Simulation summary

When cubic Ca3ZnN (Pm-3m, No. 221) is calculated with HSE, the electronic density of states near the Fermi level (within about 0.4 eV) is 0.477 states/eV per atom, the Hill shear modulus is 34.91 GPa, the Young's modulus (Voigt–Reuss–Hill average) is 84.77 GPa, the elastic stiffness constant C11 is 92.94 GPa, the elastic stiffness constant C12 is 27.69 GPa and the elastic stiffness constant C44 is 36.51 GPa.
When a neutral scandium antisite on the palladium site (site 4 of 5) in tetragonal Sc3Pd12Sb (P4/mmm, No. 123) (32-atom cell) is calculated with SG4, the electronic density of states near the Fermi level (within about 0.4 eV) is 0.340 states/eV per atom.